Simulation summary

r2SCAN on r2SCAN+rVV10 geometries run on low-cristobalite SiO₂ (101) facet terminated by single silanols at 4.9/nm², O atom (in C3H9O4Si; bonded to O and Si) of the adsorbed product of the step O-SiMe2(OMe)* + O3 → O-SiMe(OMe)(OOOMe)* (earlier: SiMe2(OMe)2 binds at O-H and loses OMe as MeOH), adsorbed at an areal density of 0.61/nm² (remark: the product may have lower forms; less sure, as electrons probably drifted into a level that the hole pulls down) finished: q_Bader(O) with the core hole (hole charge included) = -0.46 e, change in adsorbate Bader electron population from the ground state to the core-hole state (overestimates electron transfer) = 0.09
B3LYP-D4/C-PCM run on first transition state in the aqueous oxidation of the Si-H bond of SiH(SiH3)2-H (a cluster model of silicon) by HO2⁻, no further explicit waters, etchant at 1 mol/L, multistep oxidation; at this point: Si-O forms finished: d(Si–H) for the bond to the leaving group = 1.487 Å, imaginary frequency (absolute value) = 42 1/cm, forming Si–O bond distance = 2.520 Å, angle between the incoming and leaving groups at the reaction center = 71 deg
r2SCAN run on extra Fe atom in fluorosilicate glass (SiOF) with 7% F, q = -1, EF = Eg/2 above the VBM, average of the lowest-energy sites of all cells (remark: not checked against measurements; the glass is a bond-switching model) finished: insertion energy relative to bulk Fe = 5.49 eV, formation energy with μ_Fe set to the energy of an isolated Fe atom = 0.87 eV
B3LYP-D4/C-PCM run on the second transition state in the aqueous cleavage of the Si-O bond of Si(OH)3-OAs(OH)2 (a cluster model of arsenic-doped oxide) by HF with H3PO4, 3 further explicit waters, etchant at 1 mol/L, its parts already together, associative path; at this point: H transfer finished: d(Si–O) for the bond to the leaving group = 1.812 Å, imaginary frequency (absolute value) = 696 1/cm
r2SCAN ΔSCF run on sapphire (Al₂O₃), La_Al-Ge_Al complex, charge -1, atom: Al with 6 O at 1.90 to 1.94 Å, 3.2 Å from the defect (remark: such values missed their lab check, which had only other elements) finished: binding-energy shift of the Al 2p photoemission peak from its position in the defect-free material = -0.55 eV, initial-state component of the aluminum 2p XPS chemical shift, referenced to the defect-free host = -0.52 eV, final-state term of the Al 2p CLS (referenced to the defect-free bulk) = -0.03 eV
harmonic transition-state theory on optB88-vdW//rev-vdW-DF2 run on decomposition of surface-bound Mo(cyclo-CCHCHCHCHCH) to adsorbed Mo and adsorbed cyclo-CCHCHCHCHCH on molybdenum (321) (remark: the same calculation in rev-vdW-DF2 missed its lab check on barriers; an adsorbate's ring lies on the surface, and has nearly left its metal; the barrier may be far too high, as the path may not begin at the reactant's lowest pose) finished: log10 k_fwd (s⁻¹) at 200 °C = -1.9, log10 k_fwd (s⁻¹) at 300 °C = 0.6, log10 k_fwd (s⁻¹) at 400 °C = 2.4
PBEsol run on O₂Ti in P4₂/mnm, rutile type, shear system (110)[001], other stress components held at zero (remark: the same calculation in r2SCAN missed its lab check; in r2SCAN an instability sets in before the peak) finished: ideal shear strength (first maximum of the true stress) = 21.5 GPa
LDA run on tetragonal (P42/nmc) Hf0.5Zr0.5O2 with Zn on 6.25% of the cation sites and W on 6.25% of the cation sites, stress-free, one quasi-random Hf14Zr14Zn2W2O64 cell (remark: the same calculation in r2SCAN+rVV10 missed its lab check) finished: energy difference from the polar Pca2_1 phase, E − E(Pca2_1) = 23.4 meV per formula unit
HSE06 run on baddeleyite-type HfO₂, Sc_Hf-C_O complex, charge +2, spin 1/2, on the O site with 3 Hf at a mean 2.08 Å, about C1 symmetry, nucleus: C with 2 O at 1.37 to 1.42 Å, 2 Hf at 2.29 to 2.44 Å and 1 Sc at 2.65 Å, part of the defect and with the most spin finished: smallest-magnitude principal value of the ¹³C hyperfine tensor = 21.1 MHz, principal ¹³C hyperfine coupling constant of intermediate magnitude = 23.9 MHz, ¹³C hyperfine tensor eigenvalue with the largest absolute value = 200 MHz, core spin-polarisation contribution to the ¹³C Fermi contact term = -65.5 MHz
r2SCAN run on SrF2 in Fm-3m, cleavage on the (211) plane, fluorite-type structure, cut between atomic planes 1.18 Å apart, with Sr and F outermost on both sides finished: cleavage stress σ at an opening of 0.15 Å (unrelaxed) = 6.28 GPa, cleavage stress σ at an opening of 0.3 Å (unrelaxed) = 9.75 GPa, cleavage stress σ at an opening of 0.45 Å (unrelaxed) = 11.4 GPa, cleavage stress σ at an opening of 0.6 Å (unrelaxed) = 11.9 GPa, cleavage stress σ at an opening of 0.68 Å (unrelaxed) = 12.0 GPa, cleavage stress σ at an opening of 0.8 Å (unrelaxed) = 11.8 GPa
LAK on r2SCAN geometries run on P63mc ZnO containing 2.6×10²¹ cm⁻³ of Ta_Zn substitutional defects (6.25% of Zn sites), periodic array of neutral dopants, undoped r2SCAN lattice, site symmetry 1, no SOC (remark: not checked against measurements; the host is distorted throughout the cell; another form is close in energy, and other methods may prefer it; its carriers are neither clearly free nor bound; the conduction band edge is ill-defined) finished: dopant-induced shift of the lowest CBM sublevel = -0.698 eV, CB-edge spectral weight in the lowest split level = 57 %, change in energy on doping of the second-lowest level arising from the conduction band edge splitting = 1.189 eV, Bloch spectral weight of the next-to-lowest level of the split CB edge = 28 %
LAK on r2SCAN geometries run on a-InGaZnO (In:Ga:Zn = 2:3:1), Zn atom (bonded to 4 O; 3.26 Å from the defect) at an O vacancy holding one H (charge +1; as H on metal; the missing O was bonded to 2 Ga and 1 Zn; nearest metals Ga at 1.7 Å, Ga at 1.7 Å, Zn at 2.6 Å, Ga at 3.5 Å and Zn at 3.5 Å) (remark: such values missed their lab check; a learned potential made the glass; includes a lasting rearrangement of the glass; the sign means little, as η is near 1) finished: QCC C_Q for Zn-67 = 30.0 MHz
HSE06 run on ordered Ga₀.₇₅Al₀.₂₅P in P4̄3m, Mg_Al center, ordered alloy, chemical potentials referenced to the elemental phases (remark: not checked against measurements) finished: formation energy with the Fermi level at midgap = 0.72 eV, thermodynamically stable charge state at EF = E_VBM + Eg/2 = -1 e, E_form at the VBM (q = -1) = 1.87 eV
r2SCAN run on interstitial Ga near the interface of amorphous SiO2 on amorphous InGaZnO4 (model 2), 2.3 Å into the amorphous SiO2 from interface 2, bonded to 4 O at charge +3, bonded to 1 O at charge +1 (remark: one site in one model; not converged with the cell's size; its depth differs with its charge; the same calculation in HSE06 missed its lab check) finished: Fermi level above the amorphous InGaZnO₄ VBM at which charge states +3 and +1 have equal formation energy = 1.44 eV
r2SCAN+rVV10 run on MgCp2 adsorbed on bare Cu2O(111), molecularly adsorbed at 0.81 per nm² (remark: not checked against measurements; partly dissociated, with a bond stretched by over 18%; a bond of the surface opens) finished: binding energy to the surface (negative if bound) = -2.67 eV
r2SCAN with a full core hole run on a-GaZnO (Ga:Zn = 1:5), O atom (neighbours Zn at 1.91 Å (which has 4 O), Zn at 1.93 Å (4 O), Zn at 1.95 Å (4 O)), pristine, quenched model 7, 1 eV broadening, energies calibrated against the measured ZnO peak (remark: such values missed their lab check; a learned potential made the glass) finished: oxygen K-edge XAS onset (0.25 Mb cross-section threshold) = 531.49 eV, O K-edge XAS centroid (528–548 eV) = 538.30 eV, X-ray absorption peak energy Ep (O K edge, 1st of 5 peaks) = 532.8 eV, energy position of oxygen K-edge XANES peak 2 of 5 = 534.5 eV, hν at O K-edge XAS peak 3 of 5 = 536.7 eV, position of the 4th of 5 absorption peaks at the O K edge = 539.2 eV
HSE06 run on V_Ga near the interface of SiO₂ on the polar faces of Al₀.₂₅Ga₀.₇₅N, 0.8 Å into the Al0.25Ga0.75N from interface 1, the metal face, (0001), of Al0.25Ga0.75N against SiO2, at a site bonded to 3 N + 1 O (remark: one site in one model; the defect moves or rebonds away from this site; includes a wider rearrangement of the stack; not converged with the cell's size; this method missed its lab check; includes rebonding) finished: trap energy ET − Ev in Al₀.₂₅Ga₀.₇₅N band-edge reference, vertical transition +3 → +2 = 3.29 eV, lattice relaxation energy following the vertical +3 → +2 transition = 1.63 eV, trap energy ET − Ev in Al₀.₂₅Ga₀.₇₅N band-edge reference, vertical transition +2 → +3 = -0.34 eV, lattice relaxation energy following the vertical +2 → +3 transition = 2.01 eV, ΔQ = (Σ mi ΔR_i²)^½ between charge states +3 and +2 = 8.2 amu^½ Å
rev-vdW-DF2 run on interstitial F at the coincidence interface of tetragonal MoSi2(110) with two sheets of graphene, one solute atom per 0.71 nm², matched at 4:13 surface cells, rotated by 13.9°, graphene strained by 2.1% and 1.8% (remark: not checked against measurements; an idealized interface, with no sites tried inside the graphene) finished: most negative segregation energy from an interstitial site in bulk MoSi₂ (negative if segregation is favoured) = -5.16 eV
HSE06 run on GaP, Pt_Ga center, M_tot = 0 μ_B at q = -1, M_tot = 1 μ_B at q = -2 (remark: the spin is unsure; a lower electronic state was found; other motions may carry the capture; the carrier changes its orbital on the way; such barriers missed their lab check, and real ones can be far lower) finished: nonradiative hole capture barrier in the Marcus approximation, charge state -2 before capture = 1.50 eV
r2SCAN+rVV10 run on Ge(110) with a single hydrogen atom chemisorbed on each first-layer germanium atom, etch step (*Ge)(*GeH)2GeF + HCl(g) → (*GeH)2GeClF + *GeH (HCl breaking the Ge-Ge back bond), in-plane cell area of 1.36 nm² finished: Ge-Cl distance at the transition state (a bond that the reaction forms) = 2.60 Å, Ge-H distance at the transition state (a bond that the reaction forms) = 2.16 Å, scissile Cl–H bond length in the transition structure = 1.37 Å, scissile Ge–Ge bond length in the transition-state geometry = 3.13 Å
r2SCAN run on C in Fd-3m, S on C's site next to interstitial H, charge -1, Cs symmetry, local vibrational mode: the 2nd highest of 3, a bend or wag of H across its bond to S finished: wave number within the harmonic approximation = 2004 1/cm, wavenumber ν̃ in the harmonic approximation for ²H on the defect's H site = 1472 1/cm
r2SCAN with semicore states run on a-InGaO (In:Ga = 3:1), O atom (bonded to 3 In at 2.06 to 2.17 Å), melt-quench model no. 8, without defects (remark: such values missed their lab check; a learned potential made the glass) finished: ¹⁷O quadrupolar coupling constant C_Q = -3.24 MHz
PBEsol on HSE06 geometries run on monoclinic Ga₂O₃, Li_Ga center, charge 0, spin 1, on the Ga site with 4 O at a mean 1.84 Å, about C1 symmetry, nucleus: O with 1 Li at 1.97 Å and 2 Ga at 2.02 Å, with the most spin finished: isotropic part of the ¹⁷O hyperfine tensor = -11.8 MHz, ¹⁷O anisotropic hfi parameter (A∥ − a)/2 = -46.9 MHz, ¹⁷O CQ = -8.67 MHz, integrated spin magnetization in the atom's Voronoi volume = 0.673 electrons
r2SCAN+rVV10 run on antipolar orthorhombic (Pbca) Hf0.5Zr0.5O2, clamped to the polar phase's (101) plane at 0% biaxial strain, in its own lowest orientation, one quasi-random Hf16Zr16O64 cell finished: mean Bader net atomic charge on hafnium = 2.73 e, mean Bader net atomic charge on zirconium = 2.69 e, mean Bader net atomic charge on oxygen = -1.36 e
PBEsol on r2SCAN geometries run on AlMo₃ in Pm3̄n, Ge_Mo center, chemical potentials bounded by the elemental phases or spontaneous vacancy formation, competing compounds not considered (remark: not checked against measurements) finished: solution energy of Ge under Mo-rich conditions, relative to bulk Ge = 1.47 eV, solution energy of Ge under Al-rich conditions, relative to bulk Ge = 1.16 eV
HSE06 run on 4H-CSi in P6₃mc, Mg_Si-C_Si complex, 4H polytype, charge 0, spin 1, on the hexagonal site of Si and the quasi-cubic site of Si, about C1 symmetry, nucleus: C with 3 Si at 1.82 to 1.83 Å and 1 Mg at 2.09 Å, 3.12 Å from the atom with the most spin (remark: the ground state is unsure) finished: smallest-magnitude principal value of the ¹³C hyperfine tensor = -0.33 MHz, principal ¹³C hyperfine coupling constant of intermediate magnitude = 0.52 MHz, ¹³C hyperfine tensor eigenvalue with the largest absolute value = 22.6 MHz, core spin-polarisation contribution to the ¹³C Fermi contact term = -8.88 MHz
LAK on r2SCAN geometries run on a-InGaZnO (In:Ga:Zn = 1:1:2), In atom (bonded to 6 O; 3.53 Å from the defect) at an O vacancy with one H 2.1 Å away (charge -1; as H on metal; the missing O was bonded to 2 Ga and 1 Zn; the metals nearest to the vacant site are Ga at 1.4 Å, Ga at 1.4 Å, Zn at 2.1 Å, In at 3.1 Å and Zn at 3.1 Å) (remark: such values missed their lab check, which had only other elements; a learned potential made the glass; metals trap two of the electrons, and in HSE06 such forms are almost never as stable as charge +1) finished: QCC C_Q for In-115 = 184 MHz
DD-RSH-CAM run on zinc blende BP, F_P center (remark: a charge may not be stable) finished: highest thermodynamically stable charge state = 2 e
HSE06 run on cubic Y2O3 in Ia-3, N on O's site, net spin 2 μB at charge +3 and 1 μB at charge +2 (remark: it has rearranged away from the named sites; one charge is never the lowest (negative U); such values missed their lab check) finished: structural relaxation energy of the q = +3 state from the atomic positions of the q = +2 state = 1.30 eV, Huang–Rhys factor in charge state +3, starting from the geometry of charge state +2 = 30, effective phonon energy ħΩ in charge state +3, along the +3/+2 configuration coordinate = 38 meV, structural relaxation energy of the q = +2 state from the atomic positions of the q = +3 state = 1.32 eV, Huang–Rhys factor in charge state +2, starting from the geometry of charge state +3 = 32, effective phonon energy ħΩ in charge state +2, along the +3/+2 configuration coordinate = 37 meV
HSE06 run on ordered Hf₀.₅Zr₀.₅O₂ in Pc, Ta_Hf-Mg_Hf complex, polar orthorhombic phase, Hf and Zr in alternate (001) planes, charge -2, spin 1/2, about C1 symmetry, nucleus: O with 1 Ta at 2.01 Å and 2 Zr at 2.07 to 2.15 Å, 2.01 Å from the atom with the most spin finished: isotropic part of the ¹⁷O hyperfine tensor = 3.09 MHz, ¹⁷O anisotropic hfi parameter (A∥ − a)/2 = -2.62 MHz, integrated spin magnetization in the atom's Voronoi volume = 0.023 electrons, l = 1 component of the spin population in the atom's PAW sphere = -0.001 electrons
r2SCAN run on MoN in Pnma, Be_N center finished: q_Bader(Be) = 1.23 e, local magnetic moment on Be = 0 μB, Ω_rel = 3.7 Å^3, shortest beryllium-molybdenum distance = 2.20 Å
HISS run on regular Si-N bond near the nitridated SiO₂/4H-SiC interface on either polar face of 4H-SiC, 0.3 Å into the amorphous SiO2 from interface 1, the Si face, (0001), of 4H-SiC against nitrided SiO2, total charge 0, reaction: Si-N + HF → Si-F + H-N (remark: one path at one site in one model; an end point may not be fully relaxed; more than one step, with one saddle converged; not checked against measurements) finished: relative energy of the transition state (zero: separated neutral site and HF gas molecule) = 1.93 eV